Computed values

Task: estimate the LDA result for TaMoGa (#107).
Answer: ΔHf -0.19 eV per atom